Computed values

MoRuGe [P-6m2, hexagonal] by DFT (PBEsol) => electrical resistivity at 300 K 13.6 micro-ohm cm
MgGeAs2 [Pna21, orthorhombic] by DFT (PBEsol) => wavenumber of the lowest-lying optical phonon at the Brillouin zone centre (negative if imaginary) 49.07 cm-1
LaInS3 [Pnma, orthorhombic] by optB88-vdW => CBM effective mass 0.88 m0
Sc2Ag3 [I4/mmm, tetragonal], at 7.5 GPa by mBEEF => V/N 18.0 Å^3/atom